Computed values

Formula & Symmetry & System & Theory & Remark & Photon energy at which the absorption coefficient reaches 1 μm⁻¹ [eV] \\
\hline
In3AlO6 & R-3 & gap: HSE06, wavelength: 589, thickness: 500 & r²SCAN+rVV10 with independent particles and HSE06's gap, where absorption reaches 1 per μm & by direct transitions alone, 0.53 eV above the indirect gap & 3.93 \\
orthorhombic Y2TiO5 & Pnma & gap: HSE06, wavelength: 589, thickness: 500 & r²SCAN with independent particles and HSE06's gap, where absorption reaches 1 per μm & by direct transitions alone, 0.17 eV above the indirect gap & 5.35 \\
hafnium tin oxide HfSnO$_4$ & Cmmm & gap: G0W0, wavelength: 589, thickness: 500 & r²SCAN with independent particles and G0W0's gap, where absorption reaches 1 per μm & 0.64 eV above the gap & 5.29 \\
Ag4HgGe2S7 & Cc & gap: HSE06, wavelength: 589, thickness: 500 & r²SCAN with independent particles and HSE06's gap, where absorption reaches 1 per μm & - & 1.72 \\
LiO$_4$PRb$_2$ & Cmc2$_1$ & gap: HSE06, wavelength: 589, thickness: 500 & r²SCAN+rVV10 with independent particles and HSE06's gap, where absorption reaches 1 per μm & 1.37 eV above the gap & 7.90 \\
manganese gallium selenide MnGa$_2$Se$_4$ & I-4 & gap: HSE06, wavelength: 589, thickness: 500 & r²SCAN with independent particles and HSE06's gap, where absorption reaches 1 per μm & - & 2.77 \\
KS$_4$SiY & P2$_1$ & gap: HSE06, wavelength: 589, thickness: 500 & r²SCAN with independent particles and HSE06's gap, where absorption reaches 1 per μm & by direct transitions alone, 0.26 eV above the indirect gap & 4.13 \\
monoclinic O$_2$Zr & - & gap: HSE06, wavelength: 589, thickness: 500 & r²SCAN with independent particles and HSE06's gap, where absorption reaches 1 per μm & by direct transitions alone, 0.06 eV above the indirect gap & 5.27 \\
Hf2(CN2)N2 & P-3m1 & gap: HSE06, wavelength: 589, thickness: 500 & r²SCAN with independent particles and HSE06's gap, where absorption reaches 1 per μm & by direct transitions alone, 0.68 eV above the indirect gap & 4.22 \\
zircon O$_4$ScV & - & gap: G0W0, wavelength: 589, thickness: 500 & r²SCAN with independent particles and G0W0's gap, where absorption reaches 1 per μm & 0.49 eV above the gap & 5.17 \\
lithium calcium oxide Li$_2$CaO$_2$ & P-3m1 & gap: HSE06, wavelength: 589, thickness: 500 & r²SCAN with independent particles and HSE06's gap, where absorption reaches 1 per μm & by direct transitions alone, 0.28 eV above the indirect gap & 6.67 \\